Within r²SCAN with spin–orbit coupling, hole transport in rhombohedral ZnGaPS (space group R3m) is found to have a Seebeck coefficient at 900 K and a carrier concentration of 1e+18 cm⁻³ of 666 μV K⁻¹, a Seebeck coefficient at 900 K and a carrier concentration of 1e+19 cm⁻³ of 468 μV K⁻¹, a Seebeck coefficient at 900 K and a carrier concentration of 1e+20 cm⁻³ of 276 μV K⁻¹ and a Seebeck coefficient at 900 K and a carrier concentration of 1e+21 cm⁻³ of 121 μV K⁻¹. Within HSE06 with spin–orbit coupling, n-type carriers in monoclinic cesium persulfate (space group P2_1/c) (remark: The electrons are so heavy that they may hop rather than move in bands, which the calculation assumes) is found to have a Seebeck coefficient at 600 K and a carrier concentration of 1e+18 cm⁻³ of -782 μV K⁻¹, a Seebeck coefficient at 600 K and a carrier concentration of 1e+19 cm⁻³ of -583 μV K⁻¹, a Seebeck coefficient at 600 K and a carrier concentration of 1e+20 cm⁻³ of -384 μV K⁻¹ and a Seebeck coefficient at 600 K and a carrier concentration of 1e+21 cm⁻³ of -177 μV K⁻¹. Within DFT-r2SCAN, cubic Ba2PtTiO6 (space group Fm-3m) is found to have a phonon free energy Fph(50 K) of 58 meV/atom, a phonon free energy Fph(100 K) of 56 meV/atom, a phonon free energy Fph(200 K) of 46 meV/atom, a phonon free energy Fph(298 K) of 27 meV/atom, a phonon free energy Fph(600 K) of -68 meV/atom and a phonon free energy Fph(1000 K) of -251 meV/atom. tetragonal LaAgTa2O7 (space group I-4m2) was studied in DFT-r2SCAN, where its second-order elastic constant C11 equals 293 GPa, its second-order elastic constant C12 equals 35.3 GPa, its second-order elastic constant C13 equals 76.6 GPa, its second-order elastic constant C33 equals 121 GPa, its second-order elastic constant C44 equals 7.4 GPa and its second-order elastic constant C66 equals 65.8 GPa. Within DFT-r2SCAN, rhombohedral Ag3NSeO3 (space group R3c) (remark: signs depend on the cell's orientation) is found to have an electro-optic coefficient r33 of 4.37 pm/V, an electro-optic coefficient r13 of -1.52 pm/V, an electro-optic coefficient r22 of -1.25 pm/V and an electro-optic coefficient r51 of 0.52 pm/V. Li2CoCl4 (space group P2/m) was studied in r²SCAN+U, where its u_rms(Cl) along a at 298 K equals 0.120 Å, its b-axis RMS displacement of Cl at 298 K equals 0.115 Å and its root-mean-square displacement of chlorine along the c axis at 298 K equals 0.119 Å. Within DFT-r2SCAN, monoclinic Ca5N2S2 (space group C2/m) (remark: without LO-TO splitting) is found to have a highest optical phonon frequency at Γ of 424 1/cm. trigonal FePtSbO6 (space group P-31c) was studied in r²SCAN+U, where its heat of formation equals -1.31 eV per atom.